{"formula": "Mg3H4O5", "sg": "P-3m1", "case": "-1% uniaxial strain along [1-100]", "xc": "SevenNet-l3i5+D3(BJ) (machine-learned potential)", "mean atomic volume [Å³ per atom]": 8.2}